Crystal	Space group	Case	Theory	Remark	Result
monoclinic ordered Hf<sub>0.5</sub>Zr<sub>0.5</sub>O<sub>2</sub>	P2<sub>1</sub>	fluorine on the oxygen site, ordered alloy, 2a site coordinated by 2 Zr, 1 Hf and 1 O at an average distance of 2.21 Å	DFT-r2SCAN	-	fluorine Bader net charge at a total defect charge of +1 -0.82 e; fluorine Bader net charge at a total defect charge of -1 -0.84 e
cubic AlAs	-	fluorine on the arsenic site	DFT-r2SCAN	-	fluorine Bader net charge at a total defect charge of +2 -0.97 e; fluorine Bader net charge at a total defect charge of 0 -1.02 e
F adatom on a freestanding InSe monolayer	-	-	DFT-HSE06	the same atoms are lower as another defect; such sites, shapes and spins missed their lab check	net atomic charge of F from Bader analysis, charge state 0 -0.75 e; total spin magnetisation (q = -1) 0.0 μB; F–In bond length to the nearest neighbor (q = -1) 2.02 Å; F height above the top atomic layer in charge state -1 1.53 Å; net atomic charge of F from Bader analysis, charge state -1 -0.78 e
rhombohedral Bi<sub>2</sub>Te<sub>3</sub>	-	fluorine on the tellurium site, Wyckoff 3a site, 6-fold coordinated by Bi, mean neighbour distance 3.27 Å	r2SCAN+rVV10	-	fluorine Bader net charge at a total defect charge of +1 -0.81 e; fluorine Bader net charge at a total defect charge of -1 -0.82 e
α-Al2O3	R-3c	F on O's site	DFT-r2SCAN	-	fluorine Bader net charge at a total defect charge of +1 -0.95 e; fluorine Bader net charge at a total defect charge of -1 -1.00 e
monoclinic WO<sub>3</sub>	P2<sub>1</sub>/c	fluorine interstitial	DFT-r2SCAN	-	fluorine Bader net charge at a total defect charge of +2 -0.71 e; fluorine Bader net charge at a total defect charge of +1 -0.71 e; fluorine Bader net charge at a total defect charge of -1 -0.66 e
orthorhombic Si<sub>2</sub>CN<sub>4</sub>	Aea2	fluorine interstitial	DFT-r2SCAN	-	fluorine Bader net charge at a total defect charge of -1 -0.89 e
alpha-quartz SiO2	P3221	F on O's site	DFT-r2SCAN	-	fluorine Bader net charge at a total defect charge of +1 -0.90 e; fluorine Bader net charge at a total defect charge of -1 -0.89 e
monoclinic As<sub>2</sub>Se<sub>3</sub>	-	fluorine on the selenium site, 4e Wyckoff site, 2 As neighbours, mean distance 2.41 Å	r2SCAN+rVV10	-	fluorine Bader net charge at a total defect charge of +1 -0.70 e; fluorine Bader net charge at a total defect charge of 0 -0.71 e; fluorine Bader net charge at a total defect charge of -1 -0.72 e